Calculated properties

compound; space group; system; functional; remark; result
excess Mo atom in non-crystalline Hf2Si2O5N2; -; most stable site in each amorphous cell, cell-averaged; r2SCAN; "not checked against measurements; a learned potential made the glass"; "E(4+/5+) - E_VBM 0.16 eV; E(3+/4+) - E_VBM 0.56 eV; E(2+/3+) - E_VBM 1.50 eV; E(0/2+) - E_VBM 2.24 eV"
excess Rh atom in non-crystalline GeS2; -; most stable site in each amorphous cell, cell-averaged; DD-PBE0 on r2SCAN geometries; "not checked against measurements; a learned potential made the glass; the guest binds to a flaw of the glass in some cells; charge or spin leaves the guest in some cells; an electronic state is unsure"; E(+/3+) - E_VBM 0.05 eV
HfZrO4; P2_1; substitutional Bi on the Hf site, chemically ordered alloy; HSE06; "spin-orbit coupling matters here, and is left out; the host's gap may be too narrow; this method missed its lab check"; "E(−/+) - E_VBM 1.99 eV; E_CBM - E(−/+) 3.75 eV"
4H-SiC; P6_3mc; substitutional Mg on the Si site adjacent to substitutional F on the C site, lowest-energy configuration for each charge state; HSE06; "its two charges lie on unlike sites or axes; not checked against measurements"; "E(−/+) - E_VBM 1.90 eV; dε(+1/-1)/dP, referenced to the VBM 4 meV/GPa; pressure coefficient of EC − ε(+1/-1) -2 meV/GPa"
Si-I; -; Se on a lattice site adjacent to Al on a lattice site, lowest-energy configuration for each charge state; HSE06; -; "E(0/+) - E_VBM 0.91 eV; dε(+1/0)/dP, referenced to the VBM -5 meV/GPa; pressure coefficient of EC − ε(+1/0) -13 meV/GPa"
cross-layer S divacancy in free-standing puckered monolayer SnS; -; -; HSE06; "an unsure charge correction; a charge is only barely stable; such values missed their lab check"; "E(2−/−) - E_VBM 1.78 eV; E_CBM - E(2−/−) 0.45 eV; defect level ε(-1/-2) with respect to the vacuum level -3.43 eV"
cubic GaAl3P4; P-43m; substitutional Ta on the Al site, chemically ordered alloy; HSE06; "spin-orbit coupling matters here, and is left out; less sure for a partly filled d or f shell"; "E(+/2+) - E_VBM 0.56 eV; E_CBM - E(+/2+) 1.75 eV; E(0/+) - E_VBM 1.26 eV; donor ionization energy (0/+) 1.04 eV"
cubic BAs; F-43m; interstitial Ar; G0W0@r2SCAN + r2SCAN relaxation energies; "the carriers may be the host's own; a lower state may be missing; not converged with the cell's size; not checked against measurements"; E(0/+) - E_VBM 0.79 eV
α-GaN; -; substitutional P on the N site adjacent to substitutional Li on the Ga site, lowest-energy configuration for each charge state; DD-r2SCAN; not checked against measurements; "E(2−/−) - E_VBM 2.22 eV; dε(-1/-2)/dP, referenced to the VBM 12 meV/GPa; pressure coefficient of EC − ε(-1/-2) 25 meV/GPa"
Re adatom defect in free-standing monolayer WS2 (2H phase); -; -; HSE06; "the same atoms are lower as another defect; such values missed their lab check"; "E(0/+) - E_VBM 1.24 eV; donor ionization energy (0/+) 1.12 eV; defect level ε(+1/0) with respect to the vacuum level -4.87 eV; acceptor ionization energy (−/0) 1.96 eV; E_CBM - E(−/0) 0.40 eV; defect level ε(0/-1) with respect to the vacuum level -4.16 eV"
substitutional As on the Mo site in freestanding 2H-MoS2 monolayer; -; -; r2SCAN+rVV10 + spin-orbit coupling; such values missed their lab check; "E(2−/−) - E_VBM 2.39 eV; E_CBM - E(2−/−) -0.66 eV; defect level ε(-1/-2) with respect to the vacuum level -3.73 eV"
monoclinic ZrO2; P21/c; Ga on Zr's site, net spin 2 μB at charge +1 and 1 μB at charge 0, in a metastable form at charge +1; DD-r2SCAN; "the same atoms are lower as another defect; the host itself traps this carrier about as well"; "E(0/+) - E_VBM 0.82 eV; donor ionization energy (0/+) 5.19 eV"
rhombohedral LaAlO3; R-3c; substitutional Y on the Al site; r2SCAN with HSE06 band edges + a polaron self-interaction correction; "r2SCAN misplaces the host's 4f levels; less sure for a partly filled d or f shell; the host's gap may be too narrow"; "E(0/+) - E_VBM 0.68 eV; donor ionization energy (0/+) 4.64 eV"
zinc-blende GaP; F-43m; P vacancy, spin magnetic moments of 0 and 1 μB in charge states +3 and +2, respectively; r2SCAN; "one charge is never the lowest (negative U); one charge would lose its carrier to a band; this method missed its lab check"; "E(2+/3+) - E_VBM -0.06 eV; E_CBM - E(2+/3+) 1.91 eV"
wurtzite AlN; P63mc; Os on Al's site, net spin 0 μB at charge +1 and 1 μB at charge 0; HISS; this method missed its lab check; "E(0/+) - E_VBM 3.58 eV; donor ionization energy (0/+) 3.03 eV"
CuAu-I ordered InGaAs2; -; substitutional Fe on the Ga site, spin magnetic moments of 5 and 4 μB in charge states 0 and -1, respectively; HISS; this method missed its lab check; "acceptor ionization energy (−/0) 0.00 eV; E_CBM - E(−/0) 0.95 eV"
rutile SnO2; P4_2/mnm; substitutional Ir on the Sn site, spin magnetic moments of 1 and 2 μB in charge states +2 and +1, respectively; HISS; this method missed its lab check; "E(+/2+) - E_VBM 0.48 eV; E_CBM - E(+/2+) 3.57 eV"
zinc-blende CdTe; -; Cd vacancy adjacent to substitutional Cl on the Te site, lowest-energy configuration for each charge state; r2SCAN; not checked against measurements; "E(−/+) - E_VBM 0.01 eV; dε(+1/-1)/dP, referenced to the VBM -73 meV/GPa; pressure coefficient of EC − ε(+1/-1) 153 meV/GPa"
alpha-quartz SiO2; P3_221; substitutional C on the Si site adjacent to substitutional Al on the Si site, spin magnetic moments of 2 and 1 μB in charge states +1 and 0, respectively; DD-r2SCAN; -; "E(0/+) - E_VBM 2.16 eV; donor ionization energy (0/+) 8.43 eV"
zinc-blende BP; -; substitutional Ir on the B site; r2SCAN with HSE06 band edges; "spin-orbit coupling matters here, and is left out; less sure for a partly filled d or f shell; a charge may not be stable"; "acceptor ionization energy (−/0) 1.92 eV; E_CBM - E(−/0) 0.05 eV"
cubic Sc2O3; -; substitutional Mg on the Sc site, Sc site surrounded by 6 O atoms averaging 2.12 Å away, m_tot(q = 0) = 1 μB, m_tot(q = -1) = 0 μB, q = -1 not in its ground-state configuration; r2SCAN; "the same atoms are lower as another defect; this method missed its lab check"; "acceptor ionization energy (−/0) 0.19 eV; E_CBM - E(−/0) 4.24 eV"
H adatom on a freestanding BiOCl monolayer; -; -; dielectric-dependent range-separated hybrid r2SCAN; "the same atoms are lower as another defect; such values missed their lab check"; "acceptor ionization energy (−/0) 2.45 eV; E_CBM - E(−/0) 2.48 eV; defect level ε(0/-1) with respect to the vacuum level -6.35 eV"
rutile TiO2; -; substitutional Y on the Ti site, spin magnetic moments of 1 and 0 μB in charge states 0 and -1, respectively; HISS; "depends on the cell's size; the host itself traps this carrier about as well; this method missed its lab check"; "acceptor ionization energy (−/0) 0.80 eV; E_CBM - E(−/0) 3.35 eV"
added nickel atom in borosilicate glass with B:Si = 4:15; -; most stable site in each amorphous cell, cell-averaged; r2SCAN; "not checked against measurements; the glass is a bond-switching model"; "E(+/2+) - E_VBM 1.35 eV; E(0/+) - E_VBM 3.83 eV; acceptor ionization energy (−/0) 4.41 eV"